Simulation summary

amorphous InGaZnO4 of low density (5.53 g/cm³), O atom (bonded to 4 In; 3.16 Å from the defect) at an O vacancy holding two H (charge 0; as two H on metals; the missing O was bonded to 2 In and 2 Zn; nearest metals In at 2.0 Å, Zn at 2.2 Å, In at 2.3 Å, Zn at 2.5 Å and Zn at 3.5 Å) by DFT-r2SCAN (remark: not checked against measurements; a learned potential made the glass; with the core hole its sign may differ) -> initial-state oxygen 1s core-electron binding energy minus its mean value in the film without defects -0.32 eV, initial-state chemical shift of the O 1s XPS binding energy from the same atom's defect-free value 0.11 eV